Computed values

Compound	Symmetry	System	Functional	Electron affinity (EA) [eV]	observed
cubic indium nitride (110)	-	film thickness 16.1 Å	AM05	4.78	InN (P63mc): electron affinity = 5.8 eV (approximate)
Y3Si2I (11-20)	No. 164	film thickness 4.1 Å	PBE	2.96	-